At the r2SCAN (on a learned potential's structures, which DFT didn't relax again where its forces were small, with any size correction from that potential's own relaxations) level, cubic perovskite RbCaF3 (ion: F, by: vacancy, directions: 1) shows a migration barrier for vacancy-mediated F diffusion of 0.40 eV.